{"formula": "AlCd2Ti3", "sg": "#99", "case": "(001) face, slab: large", "xc": "BEEF-vdW, on RPBE's structures", "H adsorption energy (BEEF-vdW) [eV]": -0.34, "N adsorption energy (BEEF-vdW) [eV]": -0.75, "ΔE_H* − ΔE_N* from BEEF-vdW [eV]": 0.41}
{"formula": "Ni4La8Br7", "sg": "#12", "xc": "r²SCAN", "formation energy from the elements [eV per atom]": -1.33}